We ran PBEsol on Li2TaNbO6 in P4/m and found that its formation energy from the elements is -2.64 eV per atom.